{"formula": "amorphous InGaZnO4 of low density (4.75 g/cm³)", "case": "O atom (bonded to 1 In and 2 Zn; 3.10 Å from the defect) at an O vacancy holding one H (charge -1; as H on metal; the missing O was bonded to 2 In and 1 Zn; nearest metals In at 1.4 Å, In at 2.4 Å, Zn at 2.6 Å, Ga at 3.1 Å and In at 3.7 Å)", "xc": "r²SCAN", "remark": "not checked against measurements; a learned potential made the glass; metals trap two of the electrons, and in HSE06 such forms are almost never as stable as charge +1; without the cell's charged background, about 0.2 eV higher per unit of positive charge; with the core hole its sign may differ", "O 1s binding energy shift in the initial-state approximation, relative to the O mean in the pristine film [eV]": -1.15, "O 1s binding energy shift without final-state effects, relative to the same atom in the absence of the defect [eV]": -0.47}